DFT results

1. SiBCP [R3m]: r2SCAN+rVV10 calculated Eg (direct) 2.30 eV
2. AlZrTe [P4/nmm]: r2SCAN+rVV10 E_f -0.70 eV atom⁻¹
3. Na4Ba3SrTi4Ta4O24 [R3m]: DD-r2SCANH with spin-orbit coupling calculated E_gap 4.13 eV
4. MnPd4 [I4/m]: r²SCAN volumetric mass density 10.69 g cm⁻³, decomposition energy (negative if stable) 9 meV/atom, E_coh 4.22 eV atom⁻¹, DOS(EF) 0.97 per eV per atom
5. CsZn2P2 [I4/mmm]: r²SCAN modulus of elasticity in shear 22 GPa, elastic modulus (E) 54 GPa
6. scheelite ZrGeO4, temperature: 300, mass of: Ge, mass: 28.1: Boltzmann equation in r2SCAN, with Ge's mass set to 28.1 average lattice thermal conductivity at room temperature (BTE, r2SCAN) with the atomic mass of one element changed 12.72 W m-1 K-1, lattice thermal conductivity along the most conductive direction at room temperature (BTE, r2SCAN, atomic mass of one element changed) 13.84 W m-1 K-1, lattice thermal conductivity along the least conductive direction at room temperature (BTE, r2SCAN, one element's atomic mass modified) 10.48 W m-1 K-1, ratio of κph along the most conductive direction to that along the least conductive at room temperature with one element assigned a different mass (Boltzmann transport, r²SCAN meta-GGA) 1.32, κ_lat (avg., isotopically pure, 300 K, r2SCAN-BTE, mass of one element modified) 12.93 W m-1 K-1, mean relative phonon linewidth at room temperature (BTE, r2SCAN, one element's mass changed) 1.02 %
7. KBaPb2Hf2TiTaS12 [P1]: r²SCAN volumetric mass density 5.68 g cm⁻³, decomposition energy (negative if stable) 88 meV/atom, E_coh 4.89 eV atom⁻¹
8. LiBaMnBi3 [P4/nmm]: r2SCAN+rVV10 volumetric mass density 7.71 g cm⁻³, decomposition energy (negative if stable) 17 meV/atom, E_coh 3.05 eV atom⁻¹, DOS(EF) 0.25 per eV per atom
9. CrBO3 [R-3c], temperature: 300: Boltzmann equation in PET-OMat, on a structure that the potential relaxed and DFT didn't mean relative phonon linewidth at room temperature (BTE, machine-learning potential) 0.51 %, off-diagonal share of the lattice thermal conductivity at room temperature in an MLIP-based BTE calculation 0.89 %, relative weight of the four-phonon channel in the scattering of phonons that carry heat, from MLIP-based Boltzmann transport at room temperature 3.3 %, Λ50 at room temperature (phonon BTE, MLIP) 81.4 nm
10. LaAc2BiThO4Te [P4/nmm], temperature: 300, mass of: Ac, mass: 138.9: Boltzmann equation in r2SCAN, with Ac's mass set to 138.9 average lattice thermal conductivity at room temperature (BTE, r2SCAN) with the atomic mass of one element changed 5.69 W m-1 K-1, lattice thermal conductivity along the most conductive direction at room temperature (BTE, r2SCAN, atomic mass of one element changed) 7.60 W m-1 K-1, lattice thermal conductivity along the least conductive direction at room temperature (BTE, r2SCAN, one element's atomic mass modified) 1.88 W m-1 K-1, ratio of κph along the most conductive direction to that along the least conductive at room temperature with one element assigned a different mass (Boltzmann transport, r²SCAN meta-GGA) 4.03, κ_lat (avg., isotopically pure, 300 K, r2SCAN-BTE, mass of one element modified) 5.75 W m-1 K-1, mean relative phonon linewidth at room temperature (BTE, r2SCAN, one element's mass changed) 1.74 %
11. Mg4BeSi10O25 [P2/c]: r²SCAN high-frequency dielectric constant ε∞ (r2SCAN) 2.46
12. Pu2C3-type La2C3, (332) face: r²SCAN surface energy 0.98 J/m²